trigonal ordered Ga0.5Al0.5N [P3m1, No. 156]
functional: r²SCAN+rVV10
bulk modulus K: 207 GPa